DFT results

Compound, Symmetry, Case, Theory, Remark, Isotropic hfcc a(³¹P) [MHz], b(³¹P) (A∥ = a + 2b) [MHz]
zincblende gallium monophosphide, -, "P_i defect, charge 0, spin 1/2, about Cs symmetry, nucleus: P with 1 P at 2.10 Å and 1 Ga at 2.24 Å, part of the defect and with the most spin", hybrid DFT (HSE06), the isotropic part lacks core polarization, 67.0, 195
zincblende indium monophosphide, -, "V_In defect, charge -1, spin 1, about C2v symmetry, nucleus: P with 4 In at 2.56 to 2.57 Å, 4.08 Å from the atom with the most spin, mean of 2 alike", DD-PBE0 on HSE06 geometries, "a lower, rearranged state exists; the ground state is unsure; the isotropic part lacks core polarization", 12.8, 8.25
4H-SiC, P63mc, "P on C's site next to a vacancy of C, 4H polytype, charge 0, spin 1/2, on the hexagonal site of C and the quasi-cubic site of C, about Cs symmetry, nucleus: P with 4 Si at 2.14 to 2.26 Å, part of the defect, 3.4 Å from the atom with the most spin", PBEsol on HSE06 geometries, this charge is never the stable one; the isotropic part lacks core polarization; in a test radical the isotropic part was over 25% off the all-electron value, -20.7, -1.07
wurtzite AlN, P63mc, "P on Al's site, charge -1, spin 1/2, about Cs symmetry, nucleus: P with 2 N at 1.77 Å, part of the defect and with the most spin", r2SCAN on HSE06 geometries, this charge is never the stable one; the isotropic part lacks core polarization, 578, 220
beta-trisilicon tetranitride, -, "V_N–P_Si complex, charge -1, spin 1/2, on the N site with 3 Si at a mean 1.74 Å, about C1 symmetry, nucleus: P with 3 N at 1.74 to 1.78 Å, part of the defect and with the most spin", r2SCAN on HSE06 geometries, this charge is never the stable one; the isotropic part lacks core polarization, -153, 52.8